Computed values

At the HSE06 level, AlN2Nb [P63/mmc, No. 194] shows a calculated band gap of 1.5 eV.
According to r2SCAN+U+rVV10, Zn2VO(PO4)2 [I4cm] has a density of 3.63 g/cm³ and an energy above competing phases of 23 meV/atom.
According to r2SCAN+rVV10, Cu3PdSbSe5 [P4mm, No. 99] has a density of 6.90 g/cm³, an energy above competing phases of 222 meV/atom, a cohesive energy of 3.36 eV/atom and a states at Fermi level of 0.41 per eV per atom.
At the r2SCAN+rVV10 level, Sn2Sb2O5 [P2/m] shows a density of 6.68 g/cm³, an energy above competing phases of 55 meV/atom, a cohesive energy of 4.49 eV/atom and a states at Fermi level of 0.09 per eV per atom.
According to r2SCAN, CrGaNV [Pmma, No. 51] has a shear modulus of 104 GPa and a Young's modulus of 254 GPa.
According to r2SCAN, Cr4CuInS8 [F-43m, No. 216] has a volume of 18 Å³/atom.
According to r2SCAN+rVV10, Bi3NbO5 [Pc, No. 7] has a formation energy of -1.7 eV/atom.
At the r2SCAN+U level, F8Mn3Pd [P2, No. 3] shows a calculated least direct gap of 1.63 eV.
At the r2SCAN+rVV10 level, Co2La2S5 [Pbam, No. 55] shows a calculated least direct gap of 0.70 eV.
According to r2SCAN+rVV10, B18Bi4S17Se [P-3m1, No. 164] has a density of 3.98 g/cm³, an energy above competing phases of 45 meV/atom and a cohesive energy of 4.86 eV/atom.
At the PBEsol level, B2NTaTi [P3m1, No. 156] shows a magnetic moment of 0.0 μB/atom.
According to r2SCAN+rVV10 with independent particles and G0W0's gap, at long wavelengths, wurtzite MgTe [P63mc] (gap: G0W0, wavelength: 589, thickness: 500) has a long-wave refractive index by independent particles of 2.17 and a long-wave birefringence by independent particles of 0.014.
According to HSE06, Cd4ClH8K2MnO16 [P21, No. 4] has a calculated least direct gap of 1.86 eV and a calculated band gap with spin-orbit coupling of 1.83 eV.
At the r2SCAN level, MnSi2Ta [Cmcm, No. 63] shows a volume of 14 Å³/atom.
At the r2SCAN level, spinel MgTi2S4 [Fd-3m] shows a shear modulus of 29 GPa and a Young's modulus of 77 GPa.
At the r2SCAN level, L12 TiZn3 [Pm-3m] shows a magnetic moment of 0.0 μB/atom.
According to r2SCAN+rVV10, Ag2S2O5 [P21/c] has a density of 4.79 g/cm³, an energy above competing phases of 31 meV/atom and a cohesive energy of 3.93 eV/atom.
At the r2SCAN level, FeGa6LiRh4 [C2/m, No. 12] shows a largest atomic moment of 2.42 μB, a magnetisation of 0.00 T, a size of the spin polarisation at Fermi level of 0.00 % and a lead of parallel spins over the best other order of -120 meV per magnetic atom.
According to r2SCAN, the (100) surface of CuFeSe2 [I-42d] (remark: may be polar) has a surface energy of 0.6 J/m2.
According to r2SCAN, Ir8Ni8Sc6Si7 [Fm-3m, No. 225] has a shear modulus of 72 GPa and a Young's modulus of 194 GPa.
At the r2SCAN+rVV10 level, ordered In0.5Al0.5Bi [P4/nmm, No. 129] shows a volume of 30 Å³/atom.
At the r2SCAN+U level, liebenbergite (Ni2O4Si) shows a calculated least direct gap of 3.90 eV.
At the r2SCAN level, LaSc2N3 [Imm2] shows a formation energy of -1.8 eV/atom.
At the r2SCAN+rVV10 level, SrTe4Y2 [Pnma, No. 62] shows a bulk modulus of 45 GPa.